Simulation summary

| Formula | Case | Theory | Remark | E_ads of the unreacted molecule (negative = bound) [eV] | E(separated products) − E(separated reactants) [eV] | Reaction energy ΔE, separated reactants → adsorbed products (before desorption) [eV] | Desorption energy of the gas-phase product [eV] |
|---|---|---|---|---|---|---|---|
| Ge(100)-(2×1), with one H on each dimer atom | reaction Ge-H* + SiCl4 → Ge-SiCl3* + HCl (ligand exchange on a hydrogen-ended surface), 1.28 nm² cell | ωB97M-V//r2SCAN+rVV10 with a CCSD(T) cluster correction | not checked against measurements | -0.43 | 0.18 | 0.01 | 0.16 |